Computed values

| Crystal | Case | Theory | Result |
|---|---|---|---|
| gaseous MoCl4(thf)2 | name: tetrachlorobis(tetrahydrofuran)molybdenum | ωB97X-D3(BJ) | centre-to-ligand Mo–Cl distance 2.349 Å; centre-to-ligand Mo–O distance 2.050 Å; min ∠Cl-Mo-Cl 89 °; widest Cl–Mo–Cl angle 180 °; θ(Cl–Mo–O) 90 °; ∠O–Mo–O 180 ° |
| gas-phase ligand exchange MoO2(acac)2 + SiH2Cl2 → MoO2(acac)Cl + SiH2ClOC(CH3)(CHC(CH3)(O)) | acac: acetylacetonate | ωB97X-D3(BJ) | d(Mo–Cl) of the new bond in the first product 2.30 Å; MBO of the newly formed Mo–Cl bond in product 1 0.99; partial atomic charge (Hirshfeld) on Mo in product 1 0.92 e; Si–O internuclear separation for the new bond in the second-listed product 1.72 Å; Si-O Mayer BO (bond formed, product 2) 1.38; Hirshfeld (stockholder) charge on the second product's Si atom 0.35 e |